Simulation summary

## Li2O [P42/mnm]
MN15-L results
m_h* (harmonic average over directions): 1.652 mₑ

## C2H8CdI2N4Se2 [P21/c, no. 14], lattice fixed to that of C2H8CdI2N4S2
rVV10 results
m_h* (harmonic average over directions): 2.939 mₑ

## LiNbIrTl [F-43m]
r2SCAN results
m_h* (harmonic average over directions): 0.295 mₑ
arithmetic mean of the Voigt and Reuss shear moduli: 56.83 GPa
VRH-averaged elastic modulus E: 152.7 GPa
elastic stiffness c11: 209.6 GPa
elastic stiffness c12: 138.9 GPa

## AlGaMgSSe2Te [P1, no. 1]
r2SCAN results
remark: doubtful
m_h* (harmonic average over directions): 1.062 mₑ

## thallium hexachlorostannate [Fm-3m, no. 225], (001) in-plane biaxial strain of -1.5%
PBEsol results
remark: doubtful
m_h* (harmonic average over directions): 1.328 mₑ

## CsCuF6 [R-3, no. 148]
r2SCAN+rVV10+SOC results
remark: doubtful
m_h* (harmonic average over directions): 7.241 mₑ

## F5SrY [P4/mmm, no. 123]
WC results
remark: doubtful
m_h* (harmonic average over directions): 3.323 mₑ

## As3B4GaPSb [P1, no. 1]
r2SCAN results
m_h* (harmonic average over directions): 0.219 mₑ

## MgSe2Te3Zn4 [R3m, no. 160], uniaxial strain ε = -2% along [11-20]
r2SCAN results
m_h* (harmonic average over directions): 0.297 mₑ
energy relative to the unstrained structure: 2.324 meV/atom
uniaxial stress σ (positive in tension): -1.352 GPa

## sodium bismuth tungstate [C2/m, no. 12]
r2SCAN results
m_h* (harmonic average over directions): 1.303 mₑ

## lanthanum scandate [P2/c, no. 13], lattice fixed to that of LaLuO3
r2SCAN results
remark: doubtful
m_h* (harmonic average over directions): 1.515 mₑ

## AgC2Li [P-6m2, no. 187], under biaxial strain of +3% in the (0001) plane, other dimensions fixed
PBEsol results
m_h* (harmonic average over directions): 1.375 mₑ
energy relative to the unstrained structure: 2.807 meV/atom
avg. in-plane stress (+ = tension): 1.450 GPa

## C6H9AlF3NO [P21/c, no. 14]
HSE06+D3(BJ) results
remark: doubtful
m_h* (harmonic average over directions): 4.395 mₑ

## TiSiO4 [Cmmm]
AM05 results
m_h* (harmonic average over directions): 1.720 mₑ
arithmetic mean of the Voigt and Reuss shear moduli: 144.9 GPa
VRH-averaged elastic modulus E: 365.1 GPa
Poisson's ratio (Voigt–Reuss–Hill average): 0.260
polycrystalline longitudinal sound velocity: 10.27 km s⁻¹

## S2Sb2Se, freestanding sheet
r2SCAN results
m_h* (harmonic average over directions): 0.786 mₑ

## N2OTi2 [P-3m1, no. 164]
r2SCAN+D3(BJ) results
m_h* (harmonic average over directions): 0.285 mₑ